{"compound": "NaLiCuPS4", "space_group": "I-4", "system": "+0.8% (001) biaxial strain", "method": "r2SCAN+D3(BJ)", "ΔE vs. the undeformed cell [meV/atom]": 0.302, "average in-plane stress (σxx + σyy)/2 (tensile > 0) [GPa]": 0.320}
{"compound": "SrCaAg2", "space_group": "Amm2", "method": "PET-OMat-S (machine-learned potential)", "softest optical mode frequency at q = 0 (negative if unstable) [cm^-1]": 71.31}
{"compound": "Ti3Pt", "space_group": "Pm-3n", "system": "+4.5% [001]/[110] shear strain", "method": "PET-OMat-S (machine-learned potential)", "remark": "without LO-TO splitting", "ω_max(Γ) [cm^-1]": 328}
{"compound": "BaHfS3", "space_group": "C2/m", "method": "WC", "remark": "doubtful: it includes the strain energy of another functional's geometry", "formation enthalpy [eV atom⁻¹]": -1.87}